1. Br6 K4 V1 (space group R-3c): r2SCAN+U+rVV10 NN V–Br separation 2.68 Å, NN K–Br separation 3.18 Å
2. Ba9 N12 Nb2 (space group P-1): r2SCAN nearest-neighbour spacing d(N–N) 1.18 Å, NN Nb–N separation 1.93 Å, NN Ba–N separation 2.52 Å